Compound	Space group	Case	Method	Remark	Result
KWOsO$_6$	P312, #149	-	LDA+U	-	computed band gap 0.00 eV
ordered Ga$_{0.4}$Al$_{0.6}$P	R3m, #160	uniaxial strain ε = +3.6% along [11$\bar{2}$0]	r2SCAN	-	hole effective mass (harmonic mean over directions) 0.316 m0; E$_{strain}$ 10.87 meV atom⁻¹; uniaxial stress (tension positive) 4.725 GPa
KCs3I4	Cmmm	-	r2SCAN	without LO-TO splitting	ω$_{max}$(Γ) 89 cm^-1
Nb2Ag	Fmmm	-	PET-OMAD-S (machine-learned potential)	-	lowest optical-branch frequency at the BZ center (negative for an imaginary mode) 59.07 cm^-1
Tl$_2$MnSiTe$_4$	I$\bar{4}$2m, #121	-	HSE06	-	computed band gap 1.10 eV
Hf$_4$Si$_2$CN	P$\bar{3}$m1, #164	-	HSE06	-	bulk modulus B 182 GPa
LuAuSi	P$\bar{6}$m2, #187	uniaxial strain ε = +2.25% along [0001]	r2SCAN	-	computed band gap 0.00 eV
HfWSi$_2$C$_4$	P3m1, #156	P3m1 ordering, 20% unlike pairs	MS-PBEl	-	computed band gap 0.00 eV